Calculated properties

Formula & System & Method & Remark & Result \\
\hline
hexagonal GaN & (Be$_{Ga}$–Ca$_{Ga}$) defect complex, defect charge -1, electron spin 1/2, point symmetry ~C1 & DD-PBE0 on HSE06 geometries & - & total spin population on the Be atoms -0.01 electrons; total spin population on the Ca atoms 0.05 electrons; total spin population on the Ga atoms 0.00 electrons; total spin population on the N atoms 0.96 electrons \\
monoclinic Ga$_2$O$_3$ & (Be$_{Ga}$–S$_{O}$) defect complex, q = 0, S = 1/2, Ga site (4 O neighbors, d$_{avg}$ = 1.84 Å) and O site (3 Ga neighbors, d$_{avg}$ = 1.91 Å), near-Cs symmetry & r2SCAN on HSE06 geometries & this charge is never the stable one & total spin population on the Be atoms 0.00 electrons; total spin population on the Ga atoms -0.01 electrons; total spin population on the O atoms 0.32 electrons; total spin population on the S atoms 0.69 electrons \\